{"compound": "an O vacancy in amorphous In-Ga oxide (In:Ga = 1:2)", "system": "180-atom sample no. 2, Fermi level at the conduction band minimum, against ½O2", "method": "DFT-HSE06", "remark": "a learned potential made the glass; not checked against measurements; corrected for the glass's own relaxation", "min. E_f over sites (charge state +2) [eV]": 2.54}
{"compound": "hydrogen interstitial in low-density a-InGaZnO4 with a density of 5.53 g cm⁻³", "system": "168-atom cell, configuration 5, Fermi energy at the conduction band edge, ½H2 reference", "method": "DFT-HSE06", "remark": "a learned potential made the glass; not checked against measurements; includes a lasting rearrangement of the glass", "minimum formation energy across sites in the -1 charge state (O–H configuration with two electrons trapped nearby) [eV]": -0.47}
{"compound": "H_i in a-In-Ga-Zn-O (In:Ga:Zn = 1:3:6)", "system": "154-atom cell, configuration 1, Fermi energy at the conduction band edge, ½H2 reference", "method": "DD-PBE0", "remark": "a learned potential made the glass; not checked against measurements", "min. E_f over sites (charge state +1) [eV]": -0.46, "defect formation energy at the lowest-energy site (q = -1, only the hydride counted for q = -1) [eV]": -0.64, "minimum formation energy across sites in the -1 charge state (O–H configuration with two electrons trapped nearby) [eV]": -0.90}
{"compound": "H_i in a-In-Ga-Zn-O (In:Ga:Zn = 3:1:2)", "system": "168-atom cell, configuration 3, Fermi energy at the conduction band edge, ½H2 reference", "method": "HSE06 (relaxed in HSE06)", "remark": "a learned potential made the glass; not checked against measurements", "min. E_f over sites (charge state +1) [eV]": -1.24, "defect formation energy at the lowest-energy site (q = -1, only the hydride counted for q = -1) [eV]": 0.73, "minimum formation energy across sites in the -1 charge state (O–H configuration with two electrons trapped nearby) [eV]": 0.10}
{"compound": "H_i in a-In-Zn-O (In:Zn = 1:2)", "system": "156-atom cell, configuration 7, Fermi energy at the conduction band edge, ½H2 reference", "method": "DD-PBE0", "remark": "a learned potential made the glass; not checked against measurements", "defect formation energy at the lowest-energy site (q = -1, only the hydride counted for q = -1) [eV]": 0.50}
{"compound": "H_i in a-In-Ga-Zn-O (In:Ga:Zn = 2:1:2)", "system": "161-atom cell, configuration 2, Fermi energy at the conduction band edge, ½H2 reference", "method": "HSE06 (relaxed in HSE06)", "remark": "a learned potential made the glass; not checked against measurements; includes a lasting rearrangement of the glass", "minimum formation energy across sites in the -1 charge state (O–H configuration with two electrons trapped nearby) [eV]": 0.27}
{"compound": "oxygen vacancy in amorphous gallium–zinc oxide (Ga:Zn atomic ratio 2:1)", "system": "168-atom cell, configuration 5, Fermi energy at the conduction band edge, ½O2 reference", "method": "DFT-HSE06", "remark": "a learned potential made the glass; not checked against measurements; corrected for the glass's own relaxation", "min. E_f over sites (charge state 0) [eV]": 2.87}
{"compound": "H_i in a-In-Ga-O (In:Ga = 1:5)", "system": "180-atom cell, configuration 5, Fermi energy at the conduction band edge, ½H2 reference", "method": "DFT-r2SCAN", "remark": "a learned potential made the glass; not checked against measurements; includes a lasting rearrangement of the glass", "minimum formation energy across sites in the -1 charge state (O–H configuration with two electrons trapped nearby) [eV]": 0.62}
{"compound": "H_i in a-In-Zn-O (In:Zn = 5:1)", "system": "174-atom cell, configuration 1, Fermi energy at the conduction band edge, ½H2 reference", "method": "DFT-HSE06", "remark": "a learned potential made the glass; not checked against measurements; includes a lasting rearrangement of the glass", "minimum formation energy across sites in the -1 charge state (O–H configuration with two electrons trapped nearby) [eV]": 0.12}
{"compound": "H_i in a-In-Ga-Zn-O (In:Ga:Zn = 4:2:3)", "system": "168-atom cell, configuration 6, Fermi energy at the conduction band edge, ½H2 reference", "method": "DFT-r2SCAN", "remark": "a learned potential made the glass; not checked against measurements; includes a lasting rearrangement of the glass", "minimum formation energy across sites in the -1 charge state (O–H configuration with two electrons trapped nearby) [eV]": 0.48}
{"compound": "H_i in a-In-Zn-O (In:Zn = 1:3)", "system": "153-atom cell, configuration 5, Fermi energy at the conduction band edge, ½H2 reference", "method": "HSE06 (relaxed in HSE06)", "remark": "a learned potential made the glass; not checked against measurements", "min. E_f over sites (charge state +1) [eV]": -1.27, "defect formation energy at the lowest-energy site (q = -1, only the hydride counted for q = -1) [eV]": 1.14, "minimum formation energy across sites in the -1 charge state (O–H configuration with two electrons trapped nearby) [eV]": 0.31}
{"compound": "H_i in a-In-Ga-Zn-O (In:Ga:Zn = 1:2:1)", "system": "171-atom cell, configuration 2, Fermi energy at the conduction band edge, ½H2 reference", "method": "DD-PBE0", "remark": "a learned potential made the glass; not checked against measurements; includes a lasting rearrangement of the glass", "minimum formation energy across sites in the -1 charge state (O–H configuration with two electrons trapped nearby) [eV]": -0.51}